Simulation summary

Q: What does HSE06 give for the (11-20) surface of SrYPt2P2 in P-3m1 (6.1 Å film)?
A: The work function is 4.09 eV.

Task: estimate the PBEsol result for the (010) surface of CoPd2 in Immm (9.2 Å film).
Answer: work function 4.94 eV

Q: What does LDA give for the (110) surface of Nb2WMo in F-43m (4.5 Å film)?
A: The work function is 4.64 eV.

Q: What does HSE06 give for the (110) surface of TaPt in P4/nmm (7.1 Å film)?
A: The work function is 4.71 eV.